Calculated properties

- low-density amorphous InGaZnO4 (5.53 g/cm³), Ga atom (neighbours O at 1.89, 1.90, 1.92, 1.95 and 1.95 Å; nearest metal Zn at 2.72 Å), defect-free, quenched sample 7: LAK ΔSCF on r²SCAN geometries (remark: not checked against measurements; a learned potential made the glass) Ga 2p BE shift vs. mean Ga BE of the defect-free film -0.11 eV